First-principles data

Q: What does hybrid DFT (HSE06) give for Ga on As's site near the interface of pseudomorphic Al0.25Ga0.75As on GaAs(001) (4.9 Å into the Al0.25Ga0.75As from interface 1, at a site bonded to 1 Al + 3 Ga) (remark: one site in one model; this method missed its lab check)?
A: The vertical level above valence band of GaAs (charge +1 to 0) is 0.20 eV, the relaxation energy after the vertical transition (charge +1 to 0) is 0.20 eV, the vertical level above valence band of GaAs (charge 0 to +1) is -0.11 eV, the relaxation energy after the vertical transition (charge 0 to +1) is 0.12 eV and the mass-weighted displacement ΔQ between the charge states (+1/0) is 2.6 amu^½ Å.